First-principles data

crystal; symmetry; case; functional; mean distance to the closest neighbouring atom [Å]; film thickness t from the outermost nuclear positions [Å]; shortest interatomic distance d_min [Å]
RhPdZnGa; P4mm, No. 99; (110) surface, film thickness 6.4 Å; DFT-r2SCAN; 2.545; 4.539; 2.456
CaCu2Al; R3m, No. 160; (11-20) surface, film thickness 4.2 Å; DFT-r2SCAN; 2.522; 2.190; 2.381
Pt2Pd3Cu; P4/mmm, No. 123; (110) surface, film thickness 7.8 Å; DFT-r2SCAN; 2.633; 5.918; 2.536
PdAuCu3; C2/c, No. 15; (001) surface, film thickness 8.7 Å; DFT-r2SCAN; 2.581; 6.671; 2.522